DFT results

According to HLE17, Mg6InAl [P4/mmm] has a DOS within ~0.4 eV of EF of 0.410 states/eV per atom.
According to r2SCAN+D3(BJ)-ATM, Cu2Mg [No. 194] has a DOS within ~0.4 eV of EF of 0.377 states/eV per atom.
At the HSE06 level, Co-site Re (Re_Co) in Co2Ta [No. 227] (1 in 16) shows a DOS within ~0.4 eV of EF of 0.460 states/eV per atom, a spin polarisation in the vicinity of the Fermi level of 38.38 % and a maximum atom-resolved spin moment of 2.179 μ_B.
According to rev-vdW-DF2, AlZn4Pd3La2 [No. 115] has a DOS within ~0.4 eV of EF of 0.553 states/eV per atom.